With ωB97M-V/SMD//B3LYP-D4 with 12 explicit outer waters plus a DLPNO-CCSD(T) correction found without them, we obtain for the aqueous equilibrium [NbOCl(OH)2(H2O)2] + Cl⁻ + H⁺ ⇌ [NbOCl2(OH)(H2O)2] + H2O (remark: not checked against measurements, and ωB97M-V/SMD's mean absolute error on binding constants is 1.8 log units) a log Keq at 25 °C of 1.5.

Calculations on the aqueous equilibrium [TiO(OH)4]²⁻ + C3H4O4 ⇌ [TiO(C3H2O4)(OH)2]²⁻ + 2 H2O (ligand, in any protonation state: malonate) with DLPNO-CCSD(T)/CBS//B3LYP-D4 plus ωB97M-V/SMD solvation with no outer waters (remark: not checked against measurements, and ωB97M-V/SMD's mean absolute error on binding constants is 8.1 log units) yield a log Keq at 25 °C of 21.1.

Calculations on the aqueous-phase complexation reaction Zr(OH)4(H2O)2 + C2F3O2⁻ + H⁺ ⇌ Zr(C2F3O2)(OH)3(H2O)2 + H2O (ligand, in any protonation state: trifluoroacetate) with PBE0-D3(BJ)/SMD//B3LYP-D4 with 12 explicit outer waters (remark: not checked against measurements, and ωB97M-V/SMD's mean absolute error on binding constants is 1.8 log units) yield a log Keq at 25 °C of 6.6.

Calculations on the aqueous equilibrium [TaO(OH)3(H2O)2] + C2H6O2 ⇌ [Ta(C2H4O2)(OH)3(H2O)] + 2 H2O (ligand, in any protonation state: ethylene glycol) with PBE0-D3(BJ)/SMD//B3LYP-D4 with 12 explicit outer waters (remark: not checked against measurements, and ωB97M-V/SMD's mean absolute error on binding constants is 1.8 log units) yield a log Keq at 25 °C of 6.5.

Calculations on the aqueous equilibrium [VOF(OH)(H2O)3]⁺ + HF ⇌ [VOF2(H2O)3]⁺ + H2O with LC-ωPBE-D3(BJ)/SMD//B3LYP-D4 with no outer waters (remark: not checked against measurements, and ωB97M-V/SMD's mean absolute error on binding constants is 8.1 log units) yield a log Keq at 25 °C of 1.5.

Calculations on the formation of [MoF3(OH)(H2O)2] and H2O from [MoF2(OH)2(H2O)2] and HF in aqueous solution with PBE0-D3(BJ)/SMD//B3LYP-D4 with 12 explicit outer waters (remark: not checked against measurements, and ωB97M-V/SMD's mean absolute error on binding constants is 1.8 log units) yield a log Keq at 25 °C of 3.1.

With r²SCAN-D4/SMD//B3LYP-D4 with 12 explicit outer waters, we obtain for the aqueous equilibrium [MoO3(H3SiO4)]⁻ + H4SiO4 ⇌ [MoO2(H3SiO4)2(OH)]⁻ (ligand, in any protonation state: silicate) (remark: not checked against measurements, and ωB97M-V/SMD's mean absolute error on binding constants is 1.8 log units) a log Keq at 25 °C of -4.7.

Calculations on ligand substitution in aqueous medium ([Ti(OH)4(H2O)2] + C4H7NO4 ⇄ [Ti(C4H6NO4)(OH)3(H2O)] + 2 H2O) (ligand, in any protonation state: L-aspartate) with ωB97M-V/SMD//B3LYP-D4 with 12 explicit outer waters (remark: not checked against measurements, and ωB97M-V/SMD's mean absolute error on binding constants is 1.8 log units) yield a log Keq at 25 °C of 7.0 and a ΔG°_rxn(25 °C) of -39.9 kJ/mol.

With ωB97M-V/SMD//B3LYP-D4 with 12 explicit outer waters, we obtain for the aqueous equilibrium [TeCl3(OH)(H2O)] + Cl⁻ + H⁺ ⇌ [TeCl4(H2O)2] (remark: not checked against measurements, and ωB97M-V/SMD's mean absolute error on binding constants is 1.8 log units) a log Keq at 25 °C of -10.4 and a ΔG°_rxn(25 °C) of 59.4 kJ/mol.

With ωB97M-V/SMD//B3LYP-D4 with no outer waters, we obtain for the aqueous equilibrium [GeF5(OH)]²⁻ + HF ⇌ [GeF6]²⁻ + H2O (remark: not checked against measurements, and ωB97M-V/SMD's mean absolute error on binding constants is 8.1 log units) a log Keq at 25 °C of 8.4 and a ΔG°_rxn(25 °C) of -48.0 kJ/mol.

Calculations on the aqueous equilibrium [WO2(O2)(OH)]⁻ + H2O2 ⇌ [WO(O2)2(OH)(H2O)]⁻ (ligand, in any protonation state: peroxide) with ωB97M-V/SMD//B3LYP-D4 with 12 explicit outer waters (remark: not checked against measurements, and ωB97M-V/SMD's mean absolute error on binding constants is 1.8 log units) yield a log Keq at 25 °C of 9.3 and a ΔG°_rxn(25 °C) of -53.4 kJ/mol.

With PBE0-D3(BJ)/SMD//B3LYP-D4 with no outer waters, we obtain for ligand substitution in aqueous medium ([Hf(OH)4(H2O)2] + C2H6O2 ⇄ [Hf(C2H5O2)(OH)3(H2O)] + 2 H2O) (ligand, in any protonation state: ethylene glycol) (remark: not checked against measurements, and ωB97M-V/SMD's mean absolute error on binding constants is 8.1 log units) a log Keq at 25 °C of 1.4.

Calculations on [MoOF(OH)3]⁻ + HF = [MoOF2(OH)2]⁻ + H2O (aqueous) with r²SCAN-D4/SMD//B3LYP-D4 with no outer waters (remark: not checked against measurements, and ωB97M-V/SMD's mean absolute error on binding constants is 8.1 log units) yield a log Keq at 25 °C of 7.2.

Calculations on [Sb(OH)6]⁻ + HF = [SbF(OH)5]⁻ + H2O (aqueous) with r²SCAN-D4/SMD//B3LYP-D4 with 12 explicit outer waters (remark: not checked against measurements, and ωB97M-V/SMD's mean absolute error on binding constants is 1.8 log units) yield a log Keq at 25 °C of 2.5.

Calculations on the aqueous equilibrium [Sn(OH)4(H2O)2] + C2H4O2 ⇌ [Sn(C2H3O2)(OH)3(H2O)2] + H2O (ligand, in any protonation state: acetate) with PBE0-D3(BJ)/SMD//B3LYP-D4 with no outer waters (remark: not checked against measurements, and ωB97M-V/SMD's mean absolute error on binding constants is 8.1 log units) yield a log Keq at 25 °C of 2.6.

Calculations on ligand substitution in aqueous medium ([Zr(OH)4(H2O)2] + C2H5NO2 ⇄ [Zr(C2H4NO2)(OH)3(H2O)] + 2 H2O) (ligand, in any protonation state: acetohydroxamate) with ωB97M-V/SMD//B3LYP-D4 with no outer waters (remark: not checked against measurements, and ωB97M-V/SMD's mean absolute error on binding constants is 8.1 log units) yield a log Keq at 25 °C of 9.4 and a ΔG°_rxn(25 °C) of -53.9 kJ/mol.

Calculations on 1:1 complex formation in water (Ge(OH)4 + C2H4O2 ⇄ Ge(C2H3O2)(OH)3(H2O)) (ligand, in any protonation state: acetate) with ωB97M-V/SMD//B3LYP-D4 with no outer waters (remark: not checked against measurements, and ωB97M-V/SMD's mean absolute error on binding constants is 8.1 log units) yield a log Keq at 25 °C of -5.5 and a ΔG°_rxn(25 °C) of 31.4 kJ/mol.

With PBE0-D3(BJ)/SMD//B3LYP-D4 with no outer waters, we obtain for the aqueous equilibrium [TaO(OH)3(H2O)2] + NH3 ⇌ [TaO(NH3)(OH)3(H2O)] + H2O (remark: not checked against measurements, and ωB97M-V/SMD's mean absolute error on binding constants is 8.1 log units) a log Keq at 25 °C of 4.6.

With r²SCAN-D4/SMD//B3LYP-D4 with 12 explicit outer waters, we obtain for the aqueous equilibrium [Ti(OH)4(H2O)2] + H2PO2⁻ + H⁺ ⇌ [Ti(H2PO2)(OH)3(H2O)2] + H2O (ligand, in any protonation state: hypophosphite) (remark: not checked against measurements, and ωB97M-V/SMD's mean absolute error on binding constants is 1.8 log units) a log Keq at 25 °C of 6.9.

Calculations on the aqueous equilibrium [GeF4(OH)2]²⁻ + HF ⇌ [GeF5(OH)]²⁻ + H2O with PBE0-D3(BJ)/SMD//B3LYP-D4 with 12 explicit outer waters (remark: not checked against measurements, and ωB97M-V/SMD's mean absolute error on binding constants is 1.8 log units) yield a log Keq at 25 °C of 5.2.

With DLPNO-CCSD(T)/CBS//B3LYP-D4 plus ωB97M-V/SMD solvation with no outer waters, we obtain for the aqueous equilibrium [WO3(OH)]⁻ + C2H5NO2 ⇌ [WO2(C2H4NO2)(OH)2]⁻ (ligand, in any protonation state: glycinate) (remark: not checked against measurements, and ωB97M-V/SMD's mean absolute error on binding constants is 8.1 log units) a log Keq at 25 °C of 2.0.

With ωB97M-V/SMD//B3LYP-D4 with 12 explicit outer waters, we obtain for the formation of [ZrF4(H2O)4] and H2O from [ZrF3(OH)(H2O)4] and HF in aqueous solution (remark: not checked against measurements, and ωB97M-V/SMD's mean absolute error on binding constants is 1.8 log units) a log Keq at 25 °C of 8.7 and a ΔG°_rxn(25 °C) of -49.9 kJ/mol.

Calculations on the complexation of [AsCl(OH)2] by Cl⁻ in water that consumes H⁺ and yields [AsCl2(OH)] plus H2O with r²SCAN-D4/SMD//B3LYP-D4 with no outer waters and a literature proton hydration energy (remark: not checked against measurements, and ωB97M-V/SMD's mean absolute error on binding constants is 8.1 log units) yield a log Keq at 25 °C of 3.7.

Calculations on the formation of [WO2(H3SiO4)2(H2O)2] and H2O from [WO2(H3SiO4)(OH)(H2O)2] and H4SiO4 in aqueous solution (ligand, in any protonation state: silicate) with LC-ωPBE-D3(BJ)/SMD//B3LYP-D4 with no outer waters (remark: not checked against measurements, and ωB97M-V/SMD's mean absolute error on binding constants is 8.1 log units) yield a log Keq at 25 °C of 0.7.